DFT results

Mg₃ZnGe₂O₈ (R-3m)
functional: DFT (PBEsol)
remark: doubtful
harmonic mean of the directional hole effective masses: 1.375 m0

TiO₂ (Fd-3m), biaxially strained by +1.2% in the (001) plane
functional: DFT (PBEsol)
remark: doubtful
harmonic mean of the directional hole effective masses: 1.270 m0
measured: unstrained TiO2 (anatase, I41/amd): hole mass 0.8 m_e (298 K)

Sc₂PbSnO₆ (R-3)
functional: DFT (PBE)
remark: doubtful
harmonic mean of the directional hole effective masses: 6.364 m0

ZrPtS₂Se₂, two-dimensional structure, ε_biax = +1.5% in plane
functional: GFN1-xTB (tight binding)
remark: doubtful: this method may have relaxed the cell to another structure than the given one
harmonic mean of the directional hole effective masses: 1.487 m0
strain energy per atom: 2.643 meV atom⁻¹
avg. in-plane σ2D (tension > 0): 0.742 N/m

PbMgS₂ (P3m1)
functional: mBJ
harmonic mean of the directional hole effective masses: 0.783 m0

Pb₂SSe (P4/nmm), biaxially strained by +0.75% in the (001) plane
functional: r2SCAN meta-GGA
harmonic mean of the directional hole effective masses: 0.154 m0
strain energy per atom: 1.357 meV atom⁻¹
mean in-plane stress σ∥ (positive = tensile): 1.055 GPa

KSrCl₃ (P4/mbm)
functional: r2SCAN meta-GGA
remark: doubtful
harmonic mean of the directional hole effective masses: 2.019 m0

YLuO₃ (P3m1)
functional: DFT (PBEsol)
harmonic mean of the directional hole effective masses: 0.800 m0
arithmetic mean of the Voigt and Reuss shear moduli: 50.36 GPa
VRH-averaged elastic modulus E: 136.7 GPa
elastic modulus C11: 272.0 GPa
elastic modulus C12: 160.1 GPa

MgGeO₂ (P4mm)
functional: GLLB-SC
harmonic mean of the directional hole effective masses: 1.865 m0

Cd₃Zn₂S₃Se₂ (Cm)
functional: r²SCAN+D4
harmonic mean of the directional hole effective masses: 0.345 m0

ScInAl₂N₄ (P3m1)
functional: DFT-LDA
harmonic mean of the directional hole effective masses: 0.731 m0

Ti3Pt3Ge2Si (I-4m2), +4.5% biaxial strain in the (001) plane
functional: GLLB-SC
harmonic mean of the directional hole effective masses: 0.635 m0

In₄GaScN₆ (Cm)
functional: optB88-vdW
harmonic mean of the directional hole effective masses: 0.388 m0

YSc2In2N5 (R3m)
functional: r2SCAN meta-GGA
harmonic mean of the directional hole effective masses: 0.432 m0

Mg₂AlTaO₆ (Fm-3m)
functional: PW91
remark: doubtful
harmonic mean of the directional hole effective masses: 1.421 m0

BaPbTi₂O₆ (Pm), biaxially strained by -1% in the (001) plane
functional: DFT (PBEsol)
harmonic mean of the directional hole effective masses: 0.593 m0
strain energy per atom: 2.568 meV atom⁻¹
mean in-plane stress σ∥ (positive = tensile): -3.179 GPa

NaLiNb2O6 (R3), +1% biaxial strain in the (0001) plane
functional: DFT (PBE)
remark: doubtful
harmonic mean of the directional hole effective masses: 3.008 m0

RbAgO (I4/mmm)
functional: TPSS
remark: doubtful
harmonic mean of the directional hole effective masses: 3.913 m0

Pb₂ZrTiO₆ (Amm2), +2% uniaxial deformation along [010]
functional: DFT-LDA
remark: doubtful
harmonic mean of the directional hole effective masses: 0.590 m0

TiSi₂O₆ (C2), under biaxial strain of +1.5% in the (001) plane, other dimensions fixed
functional: DFT (PBE)
harmonic mean of the directional hole effective masses: 2.829 m0
strain energy per atom: 1.109 meV atom⁻¹
mean in-plane stress σ∥ (positive = tensile): 1.118 GPa

Rb2SeCl3I3 (R3m), at 6 GPa
functional: DFT (PBEsol)
harmonic mean of the directional hole effective masses: 0.672 m0

KLiTa2O6 (R3)
functional: DFT (PBEsol)
remark: doubtful
harmonic mean of the directional hole effective masses: 1.943 m0

LiMg₆GaO₈ (P4/mmm), +1% uniaxial deformation along [110]
functional: vdW-DF-cx
harmonic mean of the directional hole effective masses: 1.422 m0

Cd₂MgTe₃ (I-4m2)
functional: DFT (PBEsol)
harmonic mean of the directional hole effective masses: 0.231 m0
arithmetic mean of the Voigt and Reuss shear moduli: 13.15 GPa
VRH-averaged elastic modulus E: 35.52 GPa
elastic modulus C11: 61.53 GPa
elastic modulus C12: 24.03 GPa